Computed values

Formula; Space group; System; Method; Remark; Result
tetragonal KMnCl₃ (potassium manganese chloride); P4/mbm; (100) face, 10.3-Å-thick slab; BEEF-vdW; "not the ground state; doubtful: it includes the strain energy of another functional's geometry"; surface energy σ 0.22 J/m2
tetragonal Zr₅GaSn₂; I4/mcm; -; SevenNet-l3i5 (machine-learned potential); -; ΔH_f -0.58 eV per atom
wurtzite ZnO; P63mc; Ta substituting for Zn, 1 in 18; MACE-MPA-0 (machine-learned potential); -; energy of substitution 0.54 eV
rhombohedral Cd₃Zn₄S₃Te₄; R3m; Se(S) (site 2 of 3), 1/9 substitution; WC; -; calculated gap between the highest occupied and lowest unoccupied levels 0.024 eV